Computed values

r2SCAN+rVV10 predicts that a free-standing (110) film of 8 cation layers cut from polar orthorhombic (Pca21) HfO2 (polar axis c, with 1 NH3 taken up on each face per 36 Å² cell) (remark: not checked against measurements) has a fraction of the bulk polar displacement present at the slab centre, along the bulk polar direction of 92 %, a magnitude of the in-plane cation–anion polar displacement at the film center of 0.264 Å and an out-of-plane polar displacement of cations relative to anions at the film centre (magnitude) of 0.001 Å.